crystal	space group	method	remark	energy of mixing ΔE_mix (reference states: In2CO and Al2CO, both in space group P3m1) [meV atom⁻¹]
trigonal ordered Al1.5In0.5CO	#156	PBEsol	doubtful: the cell and its end members may not have kept one structure	107.3